Task: estimate the HSE06 on r2SCAN geometries result for an O atom (bonded to 2 In and 1 Zn; to 2 In and 2 Zn without the defect; 2.75 Å from the defect) at an O vacancy holding one H (charge +1; as H on metal; the missing O was bonded to 3 In; nearest metals In at 2.0 Å, In at 2.5 Å, Zn at 2.8 Å, In at 2.9 Å and In at 3.3 Å) in amorphous In-Ga-Zn-O (In:Ga:Zn = 4:2:3) (remark: such values missed their lab check; a learned potential made the glass).
Answer: oxygen-17 quadrupolar coupling C_Q 4.13 MHz

Task: estimate the HSE06 on r2SCAN geometries result for an O atom (bonded to 2 In and 2 Ga at 1.86 to 2.61 Å) in amorphous InGaZnO4 (non-defective cell, melt-quench realization 5) (remark: such values missed their lab check; a learned potential made the glass).
Answer: oxygen-17 quadrupolar coupling C_Q 4.65 MHz

Task: estimate the HSE06 on r2SCAN geometries result for an O atom (bonded to 1 In, 1 Ga and 2 Zn; 2.96 Å from the defect) at an O vacancy holding one H (charge +1; as H on metal; the missing O was bonded to 1 In, 1 Ga and 1 Zn; nearest metals Zn at 1.7 Å, In at 2.1 Å, Ga at 2.5 Å, Ga at 3.0 Å and Zn at 3.6 Å) in amorphous In-Ga-Zn-O (In:Ga:Zn = 2:1:1) (remark: such values missed their lab check; a learned potential made the glass; includes a lasting rearrangement of the glass).
Answer: oxygen-17 quadrupolar coupling C_Q -2.28 MHz

Task: estimate the HSE06 on r2SCAN geometries result for an O atom (neighbours Zn at 1.98 Å (which has 4 O), In at 2.07 Å (4 O), Zn at 2.09 Å (4 O), Zn at 2.13 Å (4 O); 2.54 Å from the defect) at an O vacancy (charge +2; the missing O was bonded to 2 In and 2 Zn; nearest metals In at 2.5 Å, Zn at 2.6 Å, Zn at 2.6 Å, Zn at 2.6 Å and In at 2.7 Å) in amorphous In-Ga-Zn-O (In:Ga:Zn = 5:1:6) (remark: such values missed their lab check; a learned potential made the glass).
Answer: oxygen-17 quadrupolar coupling C_Q -3.76 MHz and η (EFG) 0.48

Q: What does HSE06 on r2SCAN geometries give for an O atom (bonded to 1 In and 3 Zn; 3.50 Å from the defect) at an O vacancy (charge 0; the missing O was bonded to 4 Zn; nearest metals Zn at 1.7 Å, Zn at 1.8 Å, Zn at 2.0 Å, Zn at 2.1 Å and Zn at 2.8 Å) in amorphous In-Ga-Zn-O (In:Ga:Zn = 1:1:4) (remark: such values missed their lab check; a learned potential made the glass)?
A: The oxygen-17 quadrupolar coupling C_Q is -3.44 MHz.

Q: What does LAK on r2SCAN geometries give for an O atom (bonded to 2 In and 1 Ga; 2.77 Å from the defect) at interstitial H (charge -1; as H on metal; nearest metals Zn at 1.7 Å, In at 1.9 Å, In at 3.0 Å, In at 3.3 Å and Ga at 3.4 Å) in amorphous In-Ga-Zn-O (In:Ga:Zn = 3:1:1) (remark: such values missed their lab check; a learned potential made the glass; usually not the lowest form at this charge)?
A: The oxygen-17 quadrupolar coupling C_Q is 4.25 MHz.

Task: estimate the LAK on r2SCAN geometries result for an O atom (bonded to 2 In and 2 Ga; 2.54 Å from the defect) at interstitial H (charge -1; as a hydroxyl; nearest metals Zn at 2.4 Å, Ga at 2.5 Å, In at 2.7 Å, In at 2.7 Å and In at 2.7 Å) in amorphous In-Ga-Zn oxide (In:Ga:Zn = 2:1:3) (remark: such values missed their lab check; a learned potential made the glass; metals trap two of the electrons, and in HSE06 such forms are almost never as stable as charge +1; includes a lasting rearrangement of the glass).
Answer: oxygen-17 quadrupolar coupling C_Q 1.79 MHz

Task: estimate the DFT (r2SCAN) result for an O atom (bonded to 1 In and 2 Ga; 2.37 Å from the defect) at an O vacancy (charge +2; the missing O was bonded to 1 In and 2 Ga; nearest metals In at 2.1 Å, Ga at 2.3 Å, Ga at 2.5 Å, Ga at 2.6 Å and Ga at 3.5 Å) in amorphous In-Ga-Zn oxide (In:Ga:Zn = 2:3:1) (remark: such values missed their lab check; a learned potential made the glass).
Answer: oxygen-17 quadrupolar coupling C_Q 5.68 MHz and η (EFG) 0.27

Task: estimate the HSE06 on r2SCAN geometries result for an O atom (bonded to 1 In, 1 Ga and 1 Zn at 1.87 to 2.20 Å) in amorphous In-Ga-Zn oxide (In:Ga:Zn = 1:2:1) (defect-free, quenched sample 1) (remark: such values missed their lab check; a learned potential made the glass).
Answer: oxygen-17 quadrupolar coupling C_Q 4.74 MHz

Q: What does LAK on r2SCAN geometries give for an O atom (bonded to 3 Ga; 2.87 Å from the defect) at an O vacancy (charge +2; the missing O was bonded to 3 Ga and 1 Zn; nearest metals Ga at 1.9 Å, Zn at 2.4 Å, Ga at 2.4 Å, Ga at 2.5 Å and Ga at 3.2 Å) in a-GaZnO (Ga:Zn = 5:1) (remark: such values missed their lab check; a learned potential made the glass)?
A: The oxygen-17 quadrupolar coupling C_Q is 4.28 MHz.

Q: What does LAK on r2SCAN geometries give for an O atom (bonded to 1 In, 1 Ga and 2 Zn; 3.52 Å from the defect) at interstitial H (charge -1; as a hydroxyl; nearest metals Ga at 2.4 Å, Zn at 2.6 Å, In at 2.7 Å, In at 2.7 Å and Zn at 3.0 Å) in amorphous In-Ga-Zn oxide (In:Ga:Zn = 1:3:6) (remark: such values missed their lab check; a learned potential made the glass; metals trap two of the electrons, and in HSE06 such forms are almost never as stable as charge +1; the sign means little, as η is near 1)?
A: The oxygen-17 quadrupolar coupling C_Q is 3.64 MHz.

Q: What does HSE06 on r2SCAN geometries give for an O atom (bonded to 1 Ga and 3 Zn; 3.95 Å from the defect) at interstitial H (charge -1; as a hydroxyl; nearest metals Ga at 2.3 Å, Zn at 2.4 Å, Zn at 2.5 Å, Zn at 2.5 Å and In at 3.1 Å) in amorphous In-Ga-Zn-O (In:Ga:Zn = 1:1:2) (remark: such values missed their lab check; a learned potential made the glass; it may ionize in a larger cell; metals trap two of the electrons, and in HSE06 such forms are almost never as stable as charge +1)?
A: The oxygen-17 quadrupolar coupling C_Q is 1.30 MHz.

Q: What does HSE06 on r2SCAN geometries give for an O atom (bonded to 1 In and 2 Zn; 3.71 Å from the defect) at an O vacancy (charge 0; the missing O was bonded to 1 In and 3 Zn; nearest metals Zn at 1.5 Å, Zn at 1.6 Å, In at 2.0 Å, Zn at 3.1 Å and Ga at 3.6 Å) in amorphous In-Ga-Zn-O (In:Ga:Zn = 2:1:2) (remark: such values missed their lab check; a learned potential made the glass)?
A: The oxygen-17 quadrupolar coupling C_Q is 5.41 MHz.

Q: What does r2SCAN with semicore states give for an O atom (bonded to 2 In and 2 Ga at 1.89 to 2.35 Å) in a-InGaO (In:Ga = 3:1) (non-defective cell, melt-quench realization 2) (remark: such values missed their lab check; a learned potential made the glass)?
A: The oxygen-17 quadrupolar coupling C_Q is 3.86 MHz.

Task: estimate the LAK on r2SCAN geometries result for an O atom (bonded to 3 In and 1 Zn at 1.98 to 2.22 Å) in a-InZnO (In:Zn = 2:1) (non-defective cell, melt-quench realization 2) (remark: such values missed their lab check; a learned potential made the glass).
Answer: oxygen-17 quadrupolar coupling C_Q -1.63 MHz

Q: What does DFT (r2SCAN) give for an O atom (bonded to 1 In and 2 Zn; 2.80 Å from the defect) at interstitial H (charge -1; as H on metal; nearest metals Zn at 1.8 Å, Zn at 1.9 Å, In at 2.1 Å, Zn at 2.9 Å and Zn at 3.0 Å) in a-InZnO (In:Zn = 1:3) (remark: such values missed their lab check; a learned potential made the glass; usually not the lowest form at this charge)?
A: The oxygen-17 quadrupolar coupling C_Q is 4.06 MHz and the η (EFG) is 0.67.

Q: What does LAK on r2SCAN geometries give for an O atom (bonded to 2 In and 1 Ga; 2.91 Å from the defect) at an O vacancy (charge +2; the missing O was bonded to 3 In and 1 Ga; nearest metals Ga at 2.0 Å, In at 2.3 Å, In at 2.5 Å, In at 2.7 Å and In at 3.3 Å) in a-InGaO (In:Ga = 1:1) (remark: such values missed their lab check; a learned potential made the glass)?
A: The oxygen-17 quadrupolar coupling C_Q is 4.82 MHz.

Task: estimate the HSE06 on r2SCAN geometries result for an O atom (bonded to 1 Ga and 3 Zn at 1.89 to 2.06 Å) in amorphous Ga-Zn oxide (Ga:Zn = 1:5) (defect-free, quenched sample 2) (remark: such values missed their lab check; a learned potential made the glass).
Answer: oxygen-17 quadrupolar coupling C_Q 2.28 MHz

Q: What does LAK on r2SCAN geometries give for an O atom (bonded to 4 In; to 3 In without the defect; 2.96 Å from the defect) at an O vacancy holding one H (charge -1; as H on metal; the missing O was bonded to 3 In; nearest metals In at 2.1 Å, In at 2.4 Å, In at 2.5 Å, In at 3.2 Å and In at 3.6 Å) in amorphous In2O3 (remark: such values missed their lab check; a learned potential made the glass; it may ionize in a larger cell; metals trap two of the electrons, and in HSE06 such forms are almost never as stable as charge +1; includes a lasting rearrangement of the glass)?
A: The oxygen-17 quadrupolar coupling C_Q is -4.00 MHz.

Task: estimate the r2SCAN with semicore states result for an O atom (bonded to 3 In at 2.11 to 2.15 Å) in amorphous In-Ga-Zn-O (In:Ga:Zn = 3:1:2) (non-defective cell, melt-quench realization 4) (remark: such values missed their lab check; a learned potential made the glass).
Answer: oxygen-17 quadrupolar coupling C_Q 5.21 MHz

Q: What does DFT (r2SCAN) give for an O atom (bonded to 1 In and 2 Ga; 2.80 Å from the defect) at interstitial H (charge -1; as a hydroxyl; nearest metals Ga at 2.4 Å, In at 2.6 Å, In at 2.6 Å, In at 2.6 Å and In at 2.9 Å) in amorphous In-Ga-Zn-O (In:Ga:Zn = 2:2:1) (remark: such values missed their lab check; a learned potential made the glass; it may ionize in a larger cell; metals trap two of the electrons, and in HSE06 such forms are almost never as stable as charge +1)?
A: The oxygen-17 quadrupolar coupling C_Q is 4.74 MHz and the η (EFG) is 0.59.

Task: estimate the LAK on r2SCAN geometries result for an O atom (of a hydroxyl; neighbours Ga at 2.00 Å (which has 6 O), Ga at 2.00 Å (5 O), Ga at 2.32 Å (5 O); H at 1.006 Å; 1.01 Å from the defect) at interstitial H (charge +1; as a hydroxyl; nearest metals Ga at 2.4 Å, Ga at 2.5 Å, Ga at 2.6 Å, Ga at 2.6 Å and Ga at 2.7 Å) in amorphous Ga2O3 (remark: such values missed their lab check; a learned potential made the glass).
Answer: oxygen-17 quadrupolar coupling C_Q -3.43 MHz and η (EFG) 0.30

Q: What does HSE06 on r2SCAN geometries give for an O atom (of a hydroxyl; neighbours Ga at 1.86 Å (which has 4 O), In at 2.13 Å (5 O); H at 0.973 Å; 0.97 Å from the defect) at interstitial H (charge +1; as a hydroxyl; nearest metals Ga at 2.3 Å, Zn at 2.7 Å, In at 2.7 Å, Ga at 2.9 Å and In at 2.9 Å) in amorphous In-Ga-Zn-O (In:Ga:Zn = 1:3:2) (remark: such values missed their lab check; a learned potential made the glass)?
A: The oxygen-17 quadrupolar coupling C_Q is 7.34 MHz and the η (EFG) is 0.73.

Task: estimate the LAK on r2SCAN geometries result for an O atom (bonded to 2 In and 2 Zn; 2.65 Å from the defect) at interstitial H (charge -1; as H on metal; nearest metals Zn at 1.6 Å, Zn at 1.8 Å, In at 2.6 Å, In at 2.8 Å and Zn at 3.2 Å) in a-InZnO (In:Zn = 1:1) (remark: such values missed their lab check; a learned potential made the glass; usually not the lowest form at this charge; includes a lasting rearrangement of the glass).
Answer: oxygen-17 quadrupolar coupling C_Q 0.84 MHz

Q: What does HSE06 on r2SCAN geometries give for an O atom (bonded to 4 In; 3.35 Å from the defect) at an O vacancy holding two H (charge 0; as two H on metals; the missing O was bonded to 3 In; nearest metals In at 2.0 Å, In at 2.1 Å, In at 2.3 Å, In at 2.8 Å and In at 3.3 Å) in a-InZnO (In:Zn = 5:1) (remark: such values missed their lab check; a learned potential made the glass; the sign means little, as η is near 1)?
A: The oxygen-17 quadrupolar coupling C_Q is 3.11 MHz.

Task: estimate the HSE06 on r2SCAN geometries result for an O atom (bonded to 3 In and 1 Zn; 2.70 Å from the defect) at interstitial H (charge -1; as H on metal; nearest metals Zn at 1.7 Å, Zn at 1.8 Å, Zn at 1.9 Å, In at 3.3 Å and In at 3.3 Å) in amorphous In-Ga-Zn-O (In:Ga:Zn = 5:1:3) (remark: such values missed their lab check; a learned potential made the glass; usually not the lowest form at this charge).
Answer: oxygen-17 quadrupolar coupling C_Q 2.32 MHz

Task: estimate the HSE06 on r2SCAN geometries result for an O atom (neighbours In at 2.14 Å (which has 7 O), In at 2.15 Å (5 O), In at 2.21 Å (6 O), In at 2.41 Å (6 O); 2.91 Å from the defect) at an O vacancy holding two H (charge 0; as two H on metals; the missing O was bonded to 4 In; nearest metals In at 2.1 Å, In at 2.2 Å, In at 2.6 Å, In at 2.6 Å and In at 3.5 Å) in a-InGaO (In:Ga = 2:1) (remark: such values missed their lab check; a learned potential made the glass).
Answer: oxygen-17 quadrupolar coupling C_Q 4.08 MHz and η (EFG) 0.36